We ran HSE on SnGe3Te4 [Amm2] (remark: doubtful: it includes the strain energy of another functional's geometry) and found that its mixing enthalpy with respect to I4/mmm GeTe and I4/mmm SnTe is 9.497 meV/atom.